Simulation summary

gas-phase dissociative ionization e⁻ + aniline → Ph⁺ + NH2 + 2 e⁻ / B2GP-PLYP-D3(BJ)//ωB97X-D3(BJ) (remark: this method's mean absolute error is over its lab check's limit) / reaction threshold energy from thermochemistry at 0 K: 12.57 eV
gas-phase ion-pair formation e⁻ + MoCl3(PMe3)2 → MoCl2(PMe3)2⁺ + Cl⁻ + e⁻ / ωB97M-V//ωB97X-D3(BJ) (remark: not checked against measurements; a ground state's spin is unsure) / reaction threshold energy from thermochemistry at 0 K: 6.03 eV
amorphous In-Ga oxide (In:Ga = 1:5), O atom (bonded to 2 In and 1 Ga; 3.40 Å from the defect) at an O vacancy holding one H (charge -1; as H on metal; the missing O was bonded to 1 In and 3 Ga; nearest metals Ga at 1.5 Å, Ga at 2.1 Å, Ga at 2.1 Å, In at 2.3 Å and In at 3.5 Å) / r2SCAN meta-GGA (remark: not checked against measurements; a learned potential made the glass; metals trap two of the electrons, and in HSE06 such forms are almost never as stable as charge +1; without the cell's charged background, about 0.2 eV higher per unit of positive charge; with the core hole its sign may differ) / initial-state O 1s binding energy relative to the average for oxygen in the defect-free film: -0.10 eV / initial-state ΔBE(O 1s) vs. the same atom without the defect: 0.20 eV
isolated Al atom on Cl–Si(111) with one Cl bonded to every outermost Si atom / transition-state theory on r2SCAN+rVV10 (remark: this method missed its lab check on barriers; may depend on the cell and k-mesh) / single-path hopping rate in the most favorable direction at 25 °C: 1.1e+10 s⁻¹ / single-path hopping rate in the most favorable direction at 100 °C: 3.2e+10 s⁻¹ / single-path hopping rate in the most favorable direction at 250 °C: 1.2e+11 s⁻¹
a Si dangling bond (backed by three Si) with added H near the interface of HfO2 on Si(001), 0.6 Å into the Si from interface 1, the upper (001) face of Si against HfO2 / r2SCAN meta-GGA (remark: one site in one model; a lower structure may be missing; the same calculation in HSE06 missed its lab check) / ΔE_rxn for passivation (ref. molecular H2, E_F at Si midgap, neg. = exothermic): -0.96 eV
Al3Sc (Pm-3m, #221), substitutional Ge on the Al sublattice at an anti-phase boundary on (111), shift vector (1/2)[1-10], taking its bulk site as zero / r2SCAN (VASP) (remark: not checked against measurements) / site energy ΔE with a coordination shell of 8 Al and 4 Sc, 1.1 Å from the central plane of the planar defect: -0.191 eV / site energy ΔE with a coordination shell of 9 Al and 3 Sc, 1.1 Å from the central plane of the planar defect: -0.045 eV / site energy ΔE with a coordination shell of 4 Sc and 8 Al, 3.5 Å from the central plane of the planar defect: -0.157 eV / site energy ΔE with a coordination shell of 4 Sc and 8 Al, 10.6 Å from the central plane of the planar defect: 0.002 eV
reaction HI* + O* → OH* + I* on Al-terminated θ-CuAl2(001) / r2SCAN+rVV10//rev-vdW-DF2 (remark: the same calculation in rev-vdW-DF2 missed its lab check) / ΔE‡ from the separately adsorbed reactants: 0.09 eV
a-InGaZnO4, O atom (bonded to 3 In and 2 Ga; 3.87 Å from the defect) at interstitial H (charge +1; as a hydroxyl; nearest metals In at 2.5 Å, Ga at 2.6 Å, Ga at 2.7 Å, Zn at 2.7 Å and In at 3.0 Å) / LAK on r2SCAN geometries (remark: such values missed their lab check; a learned potential made the glass; the sign means little, as η is near 1) / ¹⁷O QCC (C_Q): -2.24 MHz
clean β-Si3N4(0001) surface, surface Si atom (bonded to 3 N, and to C of the adsorbate; 0.2 Å below the adsorbate-free surface's top heavy atom) beside intact adsorbed RuCp2, coverage 0.67 × 10¹⁴ cm⁻² / HSE06 ΔSCF on r2SCAN+rVV10 geometries (remark: its lab check passed, but had no case like this; the surface is metastable, as it has a lower form; partly dissociated, with a bond stretched by over 18%) / Si 2p3/2 binding energy (referenced to the vacuum level of the adsorbate-free surface, calibrated to one measured line): 106.64 eV / Si 2p3/2 binding energy shift relative to the substrate peak: -0.17 eV
gaseous HI⁺, doublet, cation of: hydrogen iodide / ωB97X-D3(BJ) / zero-point energy: 0.142 eV / harmonic vibrational wavenumber: 2288 cm-1
interstitial Ga in amorphous SiO2, E_F at midgap / r2SCAN+rVV10 on r2SCAN geometries (remark: not checked against measurements; a learned potential made the glass) / stable charge state q: 1 e
hydroxylated α-Al2O3 substrate, (0001) face, bridging OH site density 15.3 nm⁻², reaction O-H* + O-GaEt2* → (O)2GaEt* + C2H6 (later ligand exchange; following O-H* + GaEt3 → O-GaEt2* + C2H6; the grafted Ga is bonded to one O and one OH of the surface), periodic surface cell, 1.37 nm² / r2SCAN+rVV10 (remark: this method missed its lab check on barriers) / E_a: 1.06 eV / activation energy of the reverse reaction starting from the adsorbed products: 1.63 eV
amorphous SiO2 with 4.1 OH per nm², full inhibitor layer of acetylacetone (enol) (bound by Hacac → C5H7O2* + H*, opening a bond of the surface), 1.45 nm² cell, 0.7 molecules per nm² / r2SCAN+rVV10 (remark: one more molecule would fit; one patch of a glass that a learned potential made; the slab has a lower form; this layer may not form) / fraction of surface area covered by the molecules' vdW spheres: 0.24 / largest pinhole diameter: 8.0 angstrom / mean z_top of the molecules above the surface: 4.3 angstrom
nitrided Si(001)/SiO2 stack, Si atom (bonded to 1 O at 1.64 Å, 1 F at 1.66 Å and 2 Si at 2.33 Å; bonded to the added F; 1.3 Å into the Si from the interface) at a regular Si-Si bond with added F (charge +1; 1.2 Å into the Si from the interface) in a stack / PBEsol ΔSCF on HSE06 geometries (remark: atoms' shifts narrowly missed their lab check; one small model of the interface; the frozen core made Si's shifts 12% too large in test molecules) / Si 2p core-level shift relative to the same atom in the defect-free structure: 1.42 eV / initial-state Si 2p binding energy shift relative to the same atom in the defect-free structure: 1.05 eV / final-state component of the Si 2p CLS vs. the same atom in the defect-free cell: 0.37 eV
gaseous LaF2⁻, singlet, anion of: lanthanum difluoride / r2SCAN-D4//ωB97X-D3(BJ) (remark: the ion may have a lower form) / ΔE(singlet → triplet) excluding zero-point energy: 0.18 eV
cubic diamond (C), substitutional lithium, ground-state configuration in each charge state / HSE06 hybrid DFT (remark: the spin is unsure) / lowest principal value of the elastic dipole tensor for q = +1, E_F = E_VBM (positive = expansive): 3.5 eV / middle eigenvalue of the elastic dipole tensor, charge state +1, E_F at the valence band maximum (positive for lattice expansion): 22.4 eV / maximum eigenvalue of the elastic dipole tensor P_ij for q = +1 and E_F = E_VBM (positive = expansive): 22.4 eV
4H-SiC (P63mc), Pd on Si's site, on the hexagonal site of Si, net spin 1 μB at charge +1 and 2 μB at charge 0 / HISS (remark: such values missed their lab check) / full width at half maximum of the emission band at 0 K for electron capture at charge +1: 0.37 eV / FWHM at 0 K of the luminescence from hole capture by a centre of charge 0: 0.35 eV
a-InGaO (In:Ga = 1:1), O atom (neighbours Ga at 1.83 Å (which has 5 O), In at 2.09 Å (6 O), In at 2.24 Å (6 O)), undefected host, quenched structure no. 4, broadening width 1 eV, energies corrected to reproduce the experimental peak in ZnO / r2SCAN with half a core hole (remark: not checked against measurements; a learned potential made the glass) / absolute height of the 1st of 3 peaks in the oxygen K-edge absorption spectrum: 0.89 Mb / absolute height of the 2nd of 3 peaks in the oxygen K-edge absorption spectrum: 1.01 Mb / oxygen K-edge X-ray absorption cross section at peak 3 of 3: 0.45 Mb
Cl-for-Si substitution at the fluorite NiSi2 Σ3 (111)[1-10] STGB, lowest-energy site, one solute atom per 0.88 nm² / r2SCAN meta-GGA / nearest Si neighbour distance from the Cl solute: 2.16 angstrom / nearest Ni neighbour distance from the Cl solute: 2.57 angstrom / Bader charge of the Cl solute: -0.73 e / Voronoi volume of the Cl solute: 21.5 Å3
adsorbate reaction HCl* + O* ⟶ OH* + Cl* on the (111) surface of rhodium / rev-vdW-DF2 (remark: this method missed its lab check; no saddle, as the path falls straight to the products; the top lies below the separated reactants or products) / E_max(proposed path) − ΣE(separately adsorbed reactants): -0.05 eV
GaN (P63mc), interstitial Li at the threading screw (c-type) dislocation, Burgers vector [0001], line along [0001], lowest core structure found, one defect per 10.4 Å of line / dielectric-dependent r2SCAN hybrid on r2SCAN geometries (remark: the same calculation in r2SCAN missed its lab check in Si) / defect–dislocation binding energy for q = +1, positive for attraction: 1.13 eV
ionizing electron–ZrCl(NH2) collision in the gas phase that yields the ZrCl cation, a neutral NH2 fragment and 2 free electrons / PBE0-D3(BJ)//ωB97X-D3(BJ) (remark: not checked against measurements; a ground state's spin is unsure) / reaction threshold energy from thermochemistry at 0 K: 10.97 eV
otherwise H-saturated Si(001)(2×1), reaction GeH4(g) → GeH3* + H* (dissociative adsorption) at the two atoms of one dimer (bare Ge and bare Ge), periodic surface cell, 2.36 nm² / transition-state theory on ωB97M-V//r2SCAN+rVV10 (remark: r2SCAN+rVV10 missed its lab check on barriers) / log10 of the reaction rate per free site in s⁻¹ from the gas at 1 Torr and 400 °C: 0.0 / log10 of the reaction rate per free site in s⁻¹ from the gas at 1 Torr and 600 °C: 0.7 / log10 of the reaction rate per free site in s⁻¹ from the gas at 1 Torr and 800 °C: 1.3 / log10 of the reaction rate per free site in s⁻¹ from the gas at 1 Torr and 1000 °C: 1.7 / log10 of the surface reaction rate constant in s⁻¹, starting from the adsorbed state, at 400 °C: 6.7 / log10 of the surface reaction rate constant in s⁻¹, starting from the adsorbed state, at 600 °C: 8.0
gas-phase reaction Ta(nPr)Cl4 → TaHCl4 + propene / PBE0-D3(BJ) (remark: not checked against measurements) / heat of reaction at 298 K (ΔH, negative if exothermic): 122.1 kJ/mol / reaction entropy change at 298 K, 1 bar: 172 J/(mol K)
the reaction Ti(N(CH3)2)4* → Ti(CH3NCH2)(N(CH3)2)3* + H* on Si-terminated C54-TiSi2(111) precovered with 17.6 Ti per nm², 1.82 nm² cell / harmonic transition-state theory on optB88-vdW//rev-vdW-DF2 (remark: the same calculation in rev-vdW-DF2 missed its lab check on clean surfaces' barriers; the barrier may be too high, as the path starts above the reactants' lowest state; the program warned about an electronic state; may be too fast, as any rise to the separated fragments isn't counted) / log10 of the reaction probability per incident gas molecule at 300 °C: 0.0
F segregated at the Σ5 (210)[001] symmetric tilt grain boundary in bcc Mo, A = 0.89 nm² per solute / DFT (PBEsol) (remark: only its sign in r2SCAN was checked against measurements) / effect of solute on work of separation, per solute atom, Rice-Wang (positive = cohesion-enhancing, negative = embrittling), without solute rearrangement to other surface sites: -2.59 eV
H-adsorbed Ni(110) (θ = 17.7 H/nm², initially adsorbate-free surface), 0.68 nm^2 surface supercell / r2SCAN+rVV10 (remark: its electronic state is in doubt) / q_H from Bader charge analysis, averaged over added H with 3 Ni in the first coordination shell: -0.25 e / mean length of the H-Ni bonds formed by added H with Ni coordination number 3: 1.676 angstrom
reaction Ru(acac)2(CO)2(g) + 9 O2(g) → Ru(s) + 12 CO2(g) + 7 H2(g), acac: acetylacetonate / optB88-vdW//rev-vdW-DF2 (remark: this method missed its lab check, putting depositions too far uphill) / ΔE_elec of reaction: -34.25 eV / Gibbs free energy of reaction at 200 °C and 1 bar partial pressure of each gas: -40.47 eV / Gibbs free energy of reaction at 300 °C and 1 bar partial pressure of each gas: -41.52 eV / Gibbs free energy of reaction at 400 °C and 1 bar partial pressure of each gas: -42.59 eV
amorphous In-Zn oxide (In:Zn = 1:2), O atom (bonded to 1 In and 3 Zn; 2.60 Å from the defect) at interstitial H (charge -1; as H on metal; nearest metals Zn at 1.7 Å, Zn at 1.8 Å, In at 2.1 Å, Zn at 3.1 Å and Zn at 3.7 Å) / r2SCAN meta-GGA (remark: not checked against measurements; a learned potential made the glass; usually not the lowest form at this charge; without the cell's charged background, about 0.2 eV higher per unit of positive charge; with the core hole its sign may differ) / initial-state O 1s binding energy relative to the average for oxygen in the defect-free film: -0.01 eV / initial-state ΔBE(O 1s) vs. the same atom without the defect: -0.28 eV
a-InZnO (In:Zn = 1:3), In atom (bonded to 5 O; 3.72 Å from the defect) at an O vacancy holding two H (charge +2; as one H on metal and a hydroxyl; the missing O was bonded to 1 In and 3 Zn; nearest metals Zn at 1.9 Å, Zn at 1.9 Å, In at 2.4 Å, Zn at 2.5 Å and Zn at 3.0 Å) / LAK on r2SCAN geometries (remark: such values missed their lab check, which had only other elements; a learned potential made the glass; the sign means little, as η is near 1) / ¹¹⁵In NMR quadrupolar coupling parameter C_Q: 267 MHz
HfO2 with the monoclinic P21/c structure, Sr acceptors on 3.12% of the cation sublattice, O-site vacancies (1.56%) providing charge compensation, epitaxial constraint: polar phase (001), biaxial strain -1%, orientation of lowest energy for this phase, 1 SQS, Hf31SrO63 / r2SCAN+rVV10 / effective coordination number (ECN) of Sr: 5.5 / mean bond length around Sr: 2.384 angstrom / effective coordination number (ECN) of Hf: 6.6 / mean bond length around Hf: 2.114 angstrom / effective coordination number (ECN) of O: 3.4 / mean bond length around O: 2.116 angstrom
bare cubic TaN(100), distorted, C atom (in CH3; bonded to 3 H, and to Ta of the surface; one of 2 alike) of reacted InMe3 (split into CH3In (on Ta) and 2 × CH3 (on Ta)), coverage 0.65 per nm² / r2SCAN on r2SCAN+rVV10 geometries (remark: the thin slab distorts; the surface is metastable, as it has a lower form; other products may be lower) / net Bader charge of the carbon atom in the ground state: -0.43 e / atoms-in-molecules (AIM) charge on C with the core vacancy present and its charge counted: -1.22 e / change in adsorbate Bader electron population from the ground state to the core-hole state (overestimates electron transfer): 0.58 / range of initial-state C 1s core-level shifts among like atoms (max − min): 0.10 eV